DFT results

| Crystal | Symmetry | System | Method | Remark | Result |
|---|---|---|---|---|---|
| ruthenium metal | P63/mmc | Al_Ru-B_i pair, supercell of 96 sites, pair distance 2.10 Å, 2 shared host neighbours, B with 5 neighbouring Ru | RPBE on rescaled r²SCAN geometries | not checked against measurements; the interaction reaches far, so further shells and periodic images may matter; may not be converged with the k-mesh | pair binding energy (positive when binding is favorable) -0.073 eV |
| copper | Fm-3m | pair of substitutional Ti and F atoms on the Cu sublattice, supercell size: 108 sites | PBEsol on rescaled r²SCAN geometries | the same calculation in r2SCAN missed its lab check on indium's pairs in Cu and Ag | binding energy of the lowest-energy configuration found (positive = attractive) 0.767 eV |